interstitial Ga inside the layer in free-standing monolayer GaSe
functional: dielectric-dependent range-separated hybrid r2SCAN
most stable charge with Fermi level in mid gap: 1 e
highest stable charge: 1 e
lowest stable charge: -1 e

Ru_Mo defect in a free-standing 2H-MoTe$_{2}$ monolayer
functional: dielectric-dependent range-separated hybrid r2SCAN
remark: a charge is only barely stable
most stable charge with Fermi level in mid gap: 0.00 e
highest stable charge: 2 e
lowest stable charge: -1 e

a vacancy of S beside a vacancy of S in the same plane in free-standing monolayer WSSe (Janus 2H)
functional: rev-vdW-DF2
most stable charge with Fermi level in mid gap: 0.00 e

vanadium occupying one W lattice site in 2H-WS$_{2}$ (free-standing monolayer, ε$_{xx}$ = ε$_{yy}$ = +2%)
functional: rev-vdW-DF2
most stable charge with Fermi level in mid gap: -1 e

substitutional defect Al_Ga in an unsupported GaS sheet one monolayer thick
functional: r2SCAN+rVV10
most stable charge with Fermi level in mid gap: 0.00 e

substitutional defect N_O in an unsupported SnO sheet one monolayer thick
functional: rev-vdW-DF2
most stable charge with Fermi level in mid gap: -1 e

C on S's site in free-standing monolayer MoSSe (Janus 2H)
functional: dielectric-dependent range-separated hybrid r2SCAN
most stable charge with Fermi level in mid gap: 0.00 e
highest stable charge: 1 e
lowest stable charge: -1 e

oxygen ad-atom on a free-standing InSe sheet one layer thick
functional: HSE
most stable charge with Fermi level in mid gap: 0.00 e
only stable charge: 0.00 e

WSe$_{2}$ (2H, freestanding monolayer, 2% biaxial tension) with C in place of one Se atom
functional: HSE
most stable charge with Fermi level in mid gap: 0.00 e
highest stable charge: 0.00 e
lowest stable charge: -1 e

N on S's site in free-standing monolayer 1T-SnS2
functional: r2SCAN+rVV10
remark: a further charge may be stable
most stable charge with Fermi level in mid gap: 0.00 e

substitutional defect Mo_Si in an unsupported MoSi$_{2}$N$_{4}$ sheet one monolayer thick
functional: HSE
remark: a charge is only barely stable
most stable charge with Fermi level in mid gap: 0.00 e
highest stable charge: 1 e
lowest stable charge: -1 e

Ru_Hf defect in a free-standing 1T-HfS$_{2}$ monolayer
functional: r2SCAN+rVV10
most stable charge with Fermi level in mid gap: -1 e

in-plane Cl_S + V_S pair in a suspended 2H-MoS$_{2}$ monolayer
functional: rev-vdW-DF2
most stable charge with Fermi level in mid gap: 0.00 e

an adatom of Fe on free-standing monolayer phosphorene
functional: rev-vdW-DF2
most stable charge with Fermi level in mid gap: 0.00 e

sulfur-doped penta-PdSe$_{2}$ monolayer, sulfur on the selenium site, free-standing
functional: r2SCAN+rVV10
most stable charge with Fermi level in mid gap: 0.00 e

C on B's site beside C on N's site in free-standing monolayer h-BN
functional: rev-vdW-DF2
most stable charge with Fermi level in mid gap: 0.00 e

Y adsorbed on free-standing single-layer 2H-MoSe$_{2}$
functional: HSE
remark: a further charge may be stable
most stable charge with Fermi level in mid gap: 1 e
highest stable charge: 2 e
lowest stable charge: 0.00 e

O on Se's site in free-standing monolayer 1T-ZrSe2
functional: dielectric-dependent range-separated hybrid r2SCAN
most stable charge with Fermi level in mid gap: 0.00 e
only stable charge: 0.00 e

adsorbed Sb atom (Sb_ad) on free-standing monolayer 1T-SnSe$_{2}$
functional: HSE
remark: a further charge may be stable; a charge is only barely stable
most stable charge with Fermi level in mid gap: 1 e
highest stable charge: 2 e
lowest stable charge: 0.00 e